According to PBE, CoNiGeSi (P2₁, no. 4) ((001) biaxial strain, ε = -1%) has a density of states within about 0.2 eV of the Fermi level of 0.434 states/eV per atom.
According to r2SCAN, ZrNbB₄ (P6/mmm, no. 191) has a density of states within about 0.2 eV of the Fermi level of 0.228 states/eV per atom, a shear modulus (Hill average) of 230.8 GPa, a Young's modulus (Hill average) of 538.0 GPa, an elastic constant C11 of 592.8 GPa, an elastic constant C12 of 91.75 GPa and an elastic constant C13 of 149.0 GPa.
According to PBE, NiCu₅ (P4/mmm, no. 123) (uniaxially strained by +1% along [100], zero transverse strain) has a density of states within about 0.2 eV of the Fermi level of 0.482 states/eV per atom, an energy relative to the unstrained cell of 1.100 meV/atom and a uniaxial stress, positive in tension of 2.237 GPa.
According to PBEsol, Sr₂TiTaO₆ (P4/mmm, no. 123) has a density of states within about 0.2 eV of the Fermi level of 0.214 states/eV per atom.
According to LDA, rock-salt tin antimonide (Fm-3m, no. 225) (uniaxially strained by +0.5% along [001]) has a density of states within about 0.2 eV of the Fermi level of 0.437 states/eV per atom, a mean Fermi velocity of 13.72 10⁵ m/s, an energy relative to the unstrained cell of 0.235 meV/atom and a uniaxial stress, positive in tension of 0.716 GPa.
According to LDA, Ag2Au2PF (P4mm) (at 10 GPa) has a density of states within about 0.2 eV of the Fermi level of 0.394 states/eV per atom.
According to PBE, a sheet of Ta3S5Te (+2% biaxial strain in its plane) (remark: doubtful) has a density of states within about 0.2 eV of the Fermi level of 0.340 states/eV per atom.
According to PBEsol, HfWN₂ (P3m1, no. 156) has a density of states within about 0.2 eV of the Fermi level of 0.255 states/eV per atom and a mean Fermi velocity of 2.327 10⁵ m/s.
According to r2SCAN+rVV10, tantalum ditelluride (TaTe₂) (P6₃/mmc, no. 194) has a density of states within about 0.2 eV of the Fermi level of 0.844 states/eV per atom.
According to LDA, GeSn4C5 (R3m) has a density of states within about 0.2 eV of the Fermi level of 0.179 states/eV per atom.
At the PBEsol level, AgCuPdSn (F-43m, no. 216) shows a density of states within about 0.2 eV of the Fermi level of 0.321 states/eV per atom and a mean Fermi velocity of 10.37 10⁵ m/s.
At the r2SCAN+D4 level, fcc erbium (uniaxially strained by +0.8% along [001]) shows a density of states within about 0.2 eV of the Fermi level of 7.609 states/eV per atom, a spin polarisation near the Fermi level of -81.26 % and a largest spin moment on one atom of 2.681 μB. Experiment gives unstrained Er (phase not stated) an ordered moment of 9 μB (for Er, 4.2 K, neutron diffraction).
According to r2SCAN, BaAl₄ (I4/mmm, no. 139) (uniaxially strained by +1.5% along [001], zero transverse strain) has a density of states within about 0.2 eV of the Fermi level of 0.247 states/eV per atom, an energy relative to the unstrained cell of 1.792 meV/atom and a uniaxial stress, positive in tension of 1.674 GPa.
At the LDA level, Au₄CuIn₂Sn (Pmm2, no. 25) (P = 16 GPa) shows a density of states within about 0.2 eV of the Fermi level of 0.302 states/eV per atom.
According to r2SCAN, PdAuSn₈ (C222, no. 21) has a density of states within about 0.2 eV of the Fermi level of 0.370 states/eV per atom.
According to PBE, Ni3Fe (C2/m) has a density of states within about 0.2 eV of the Fermi level of 1.208 states/eV per atom, a mean Fermi velocity of 2.549 10⁵ m/s, a spin polarisation near the Fermi level of -72.99 % and a largest spin moment on one atom of 2.803 μB. As measured, Ni3Fe (Cu3Au type, Pm-3m) has an ordered moment of 2.99 μB (for Fe, ordered state).
According to LAK, Sr2TiMnO6 (P4/mmm) (remark: not the ground state; doubtful) has a density of states within about 0.2 eV of the Fermi level of 0.022 states/eV per atom and a spin polarisation near the Fermi level of -29.31 %.
According to PBE, A15 niobium-germanium (Pm-3n, no. 223) has a density of states within about 0.2 eV of the Fermi level of 1.343 states/eV per atom.
According to PBEsol, VWC (Pmn2₁, no. 31) (uniaxially strained by +1.6% along [100], zero transverse strain) has a density of states within about 0.2 eV of the Fermi level of 0.521 states/eV per atom, an energy relative to the unstrained cell of 4.828 meV/atom and a uniaxial stress, positive in tension of 7.982 GPa.
According to PBE, CoCuGe₂ (Pmn2₁, no. 31) has a density of states within about 0.2 eV of the Fermi level of 0.396 states/eV per atom.
According to r2SCAN+rVV10, Pt₃CoGeSi₃ (Pm, no. 6) ((001) biaxial strain, ε = -0.5%) has a density of states within about 0.2 eV of the Fermi level of 0.271 states/eV per atom.
At the PBE+SOC level, ZrNb₂TiSi₄ (Pmm2, no. 25) (remark: doubtful: the k-mesh, or the interpolation on it, may be too coarse) shows a density of states within about 0.2 eV of the Fermi level of 0.481 states/eV per atom.
At the PBEsol level, CuZr (Pm-3m) (+0.5% uniaxial strain along [110]) shows a density of states within about 0.2 eV of the Fermi level of 1.365 states/eV per atom, a mean Fermi velocity of 2.966 10⁵ m/s, an energy relative to the unstrained cell of 0.089 meV/atom and a uniaxial stress, positive in tension of 0.336 GPa.
At the LDA+U level, CoBi₂GeO₆ (R3, no. 146) (-2.25% (0001) biaxial strain, out-of-plane dimension fixed) shows a density of states within about 0.2 eV of the Fermi level of 0.473 states/eV per atom, a spin polarisation near the Fermi level of -100 % and a largest spin moment on one atom of 2.581 μB.